{"formula": "Sc5AsSe5", "sg": "C2/m, monoclinic", "case": "(010) surface", "xc": "r2SCAN meta-GGA", "electron work function [eV]": 3.57}
{"formula": "Ag2ZnGeS4", "sg": "Pc, monoclinic", "case": "temperature: 600, bands: hse06, carriers: electrons, doping: 19", "xc": "AMSET without the carriers' screening of phonons (r²SCAN's bands fitted to HSE06's, with spin-orbit coupling)", "AMSET thermopower at n = 10¹⁹ cm⁻³ and T = 600 K [uV/K]": -198, "AMSET power factor at 600 K and optimal electron doping [μW/(cm K²)]": 4.3, "(S²σ)_max along the best-performing axis (n-type, T = 600 K, AMSET) [μW/(cm K²)]": 4.6, "best-to-worst-axis S²σ ratio at 600 K from AMSET, at the electron concentration that maximizes the best-axis S²σ": 1.1, "maximum figure of merit zT under electron doping at 600 K using an assumed lattice thermal conductivity": 0.22}
{"formula": "CaAg2Te2", "sg": "P-3m1, trigonal", "case": "(10-12) surface", "xc": "r2SCAN meta-GGA", "surface energy σ [J/m2]": 0.31}
{"formula": "Mg2GaAsN4", "sg": "Pmn2_1, orthorhombic", "case": "(010) surface", "xc": "r2SCAN meta-GGA", "surface energy σ [J/m2]": 1.45}